{"compound": "amorphous InGaZnO4 of low density (5.24 g/cm³)", "system": "O atom (bonded to 1 In, 1 Ga and 1 Zn at 1.85 to 2.07 Å), defect-free, quenched sample 2", "method": "r²SCAN", "remark": "such values missed their lab check; a learned potential made the glass", "electric quadrupole coupling constant C_Q of the O-17 nucleus [MHz]": 4.40, "asymmetry ηQ of the quadrupole coupling tensor": 0.53}